Computed values

With DFT (r2SCAN), we obtain for an O atom (bonded to 2 Ga and 2 Zn; 2.88 Å from the defect) at interstitial H (charge -1; as H on metal; nearest metals Ga at 1.6 Å, Ga at 2.5 Å, Ga at 2.8 Å, Ga at 3.0 Å and Ga at 3.3 Å) in amorphous Ga-Zn-O with Ga:Zn = 5:1 (remark: not checked against measurements; a learned potential made the glass; usually not the lowest form at this charge; without the cell's charged background, about 0.2 eV higher per unit of positive charge; with the core hole its sign may differ) an initial-state oxygen 1s core-electron binding energy minus its mean value in the film without defects of -0.23 eV and an initial-state O 1s core-level shift (CLS) from the same atom's binding energy in the pristine structure of -0.32 eV.
With DFT (r2SCAN), we obtain for an O atom (bonded to 2 In and 2 Zn; 2.85 Å from the defect) at interstitial H (charge -1; as H on metal; nearest metals In at 2.1 Å, In at 2.2 Å, In at 2.2 Å, In at 2.9 Å and Zn at 2.9 Å) in amorphous indium gallium zinc oxide with an atomic ratio of In:Ga:Zn = 5:1:6 (remark: not checked against measurements; a learned potential made the glass; usually not the lowest form at this charge; without the cell's charged background, about 0.2 eV higher per unit of positive charge; with the core hole its sign may differ) an initial-state oxygen 1s core-electron binding energy minus its mean value in the film without defects of -0.03 eV and an initial-state O 1s core-level shift (CLS) from the same atom's binding energy in the pristine structure of -0.07 eV.